DFT results

MgHfCuZn (F-43m) by r²SCAN (remark: doubtful: two programs disagree under PBEsol) => resistivity at 300 K 13.3 μΩ cm
mercury(II) bromide (HgBr2) (P3m1) by rVV10 => energy of formation -0.67 eV per atom [experiment: HgBr2 (Cmc21): formation enthalpy -169.5 kJ/mol (single crystal, 298 K)]
ordered Ru2NiAl2.5Ga0.5 (I4/mmm) by PBEsol => energy of formation -0.62 eV per atom
YIr3B2 (P6/mmm) by PBEsol => energy of formation -0.70 eV per atom
ZrRuNiMg (F-43m) by optB88-vdW => volume 15.7 Å³ per atom
IrPdO2 (R-3m) by r²SCAN (remark: doubtful: two programs disagree under PBEsol) => Drude plasma energy (along c) 0.583 eV, resistivity times mean free path, ρλ (along c) 680.9 10⁻¹⁶ Ω m²
Ca2MgPAs (Cmc2_1) by LDA => energy of formation -1.13 eV per atom
hcp Fe (P63/mmc), -0.75% biaxial strain in the (11-20) plane by HSE06 => computed band gap 0.00 eV [experiment: unstrained Fe (Im-3m): band gap 0 eV (a metal, no gap)]
YHf2B6 (P6/mmm) by PBEsol => energy of formation -0.92 eV per atom
Ca3Sn2O7 (Cmmm) by DD-r2SCANH => computed smallest direct gap 5.092 eV
BeCu2SiS4 (I-42m) by PBEsol => lattice constant a 4.987 Å, lattice constant c 10.49 Å, density 3.724 g/cm³, mean distance to the nearest neighbour 2.166 Å
Sc5Co4Ni (P4/mmm), +2.4% [100] uniaxial strain, lateral dimensions fixed by PBEsol (remark: without LO-TO splitting) => top optical phonon 299 cm⁻¹
Sr2AgMg (P4/mmm) by HSE06 => density of states within about 0.2 eV of the Fermi level 0.715 states/eV per atom
ordered MgHf0.5Zr1.5In3 (I4mm), under an applied pressure of 3 GPa by PBEsol (remark: without LO-TO splitting) => top optical phonon 244 cm⁻¹
ordered CsNaS0.5Te0.5 (P4mm) by HSE06 => computed smallest direct gap 2.983 eV
GaAl2PAs2 (Immm) by vdW-DF3-opt2 => volume 18.1 Å³ per atom